Calculated properties

gas-phase reaction Rh(hfac)(CO)2 + HCl → RhH(hfac)Cl(CO)2, hfac: hexafluoroacetylacetonate by ωB97X-D3(BJ) -> product Cl-H distance for the bond that was broken 2.70 Å, Mayer's bond order for the ruptured chlorine-hydrogen bond in the reaction product 0.02, new Rh–Cl bond length in the product 2.30 Å, product Mayer bond order for the newly created Rh–Cl bond 0.90, new Rh–H bond length in the product 1.52 Å, product Mayer bond order for the newly created Rh–H bond 0.90
the gas-phase oxidative addition Rh(hfac)(CO) + HCl → RhH(hfac)Cl(CO), hfac: hexafluoroacetylacetonate by ωB97X-D3(BJ) -> product Cl-H distance for the bond that was broken 2.73 Å, Mayer's bond order for the ruptured chlorine-hydrogen bond in the reaction product 0.02, new Rh–Cl bond length in the product 2.26 Å, product Mayer bond order for the newly created Rh–Cl bond 1.00, new Rh–H bond length in the product 1.49 Å, product Mayer bond order for the newly created Rh–H bond 0.97